Computed values

[r²SCAN] AlTi2N (P63/mmc), La diffusing by the vacancy mechanism, Al-site substitutional–vacancy pair, vacancy also on the Al site: La magnetic moment at the saddle point = 0 μ_B, relaxation volume at the saddle point = 12.0 Å^3, shortest La-Ti interatomic distance at the saddle point = 2.72 Å, shortest La-Al interatomic distance at the saddle point = 2.81 Å